Simulation summary

Compound  Symmetry  Theory  ΔEf [eV per atom]
Ge7Ni16Zr6  Fm-3m  r²SCAN  -0.6
Ca2WTeO8  P2/c  r²SCAN  -2.4
GeIn2P4Zn  I-42m  r2SCAN+rVV10  -0.3
Hg3PrTe  Cmcm  r²SCAN  -0.7
GaMgRh2  Fm-3m  r²SCAN  -0.7
La7YZr6N14  R-3  r²SCAN  -1.7
Al4C36Si33  P1  r2SCANh  -0.3
Ge2TeZn  P-3m1  r²SCAN  0.0
O6WZn3  P-42_1m  r2SCAN+rVV10  -1.9
AcB6C3La2Ni6  I4/mmm  r²SCAN  -0.4
cubic CuF3Rb  -  r²SCAN  -2.3
MgO6Sc2Si  P2_1/c  r²SCAN  -3.4